First-principles data

compound & case & theory & remark & result \\
\hline
amorphous Hf64Si22Zr14 oxide & - & r²SCAN+rVV10 & a learned potential made the glass & mean Born charge (Hf) 4.90 e; mean Born charge (O) -2.32 e; mean Born charge (Si) 3.59 e; mean Born charge (Zr) 5.04 e \\
a-HfAlO$_{x}$ (Hf:Al = 67:33) & - & r²SCAN+rVV10 & a learned potential made the glass & electronic dielectric constant 3.89; static dielectric constant 16.1 \\
a-As–Sb–Te (32 at.% As, 31 at.% Sb and 37 at.% Te) & - & r2SCAN & a learned potential made the glass & static dielectric constant 37.599 \\
amorphous Fe68B27Ga5 & - & r2SCAN & a learned potential made the glass & harmonic heat capacity (100 K) 0.223 J/(g K); harmonic heat capacity (150 K) 0.327 J/(g K); harmonic heat capacity (200 K) 0.394 J/(g K); harmonic heat capacity (250 K) 0.438 J/(g K); harmonic heat capacity (300 K) 0.468 J/(g K); harmonic heat capacity (400 K) 0.503 J/(g K) \\
a-Ge–As–Se (38 at.% Ge, 29 at.% As and 33 at.% Se) & - & r²SCAN+rVV10 & a learned potential made the glass & electronic dielectric constant 13.1; static dielectric constant 18.3 \\
amorphous Al36B29Ba18Y17 oxide & - & r²SCAN+rVV10 & a learned potential made the glass & density 3.792 g/cm³; Young's modulus 72.423 GPa; mean coordination of the cations 4.918; mean bond length 2.125 Å; formation energy -3.188 eV/atom \\
amorphous Sb36Te38Se26 & - & r²SCAN+rVV10 & a learned potential made the glass; its conductivities tend to be high & Cahill-Pohl minimum thermal conductivity at 300 K 0.25 W/(m K); Cahill-Pohl minimum thermal conductivity at high temperature 0.25 W/(m K); longitudinal speed of sound 2.25 km/s; transverse speed of sound 1.21 km/s \\
a-SiSnInZnO$_{x}$ (Si:Sn:In:Zn = 29:29:26:16) & - & r²SCAN+rVV10 & a learned potential made the glass & harmonic heat capacity (500 K) 0.529 J/(g K); harmonic heat capacity (600 K) 0.551 J/(g K) \\
amorphous Na2Si2O5 & V on Si's site & HSE06 & this method failed its lab check; a learned potential made the glass; HSE06 spreads holes too much in silica & standard deviation over sites of the transition level above valence band (+1/0) 0.38 eV; standard deviation over sites of the transition level above valence band (0/-1) 0.57 eV \\
amorphous Al78La12Sr10 oxide & - & r²SCAN+rVV10 & a learned potential made the glass; this method failed its lab check; its conductivities tend to be low & Allen-Feldman thermal conductivity (600 K) 1.25 W/(m K) \\
amorphous La53Hf47 oxide & - & r²SCAN+rVV10 & a learned potential made the glass & Cahill-Pohl minimum thermal conductivity at 300 K 0.75 W/(m K); Cahill-Pohl minimum thermal conductivity at high temperature 0.81 W/(m K); longitudinal speed of sound 4.38 km/s; transverse speed of sound 2.24 km/s \\
a-Sn–Ge–Se (12 at.% Sn, 16 at.% Ge and 72 at.% Se) & - & r²SCAN+rVV10 & a learned potential made the glass; its conductivities tend to be high & Cahill-Pohl minimum thermal conductivity at 300 K 0.25 W/(m K); Cahill-Pohl minimum thermal conductivity at high temperature 0.26 W/(m K); longitudinal speed of sound 2.20 km/s; transverse speed of sound 1.19 km/s \\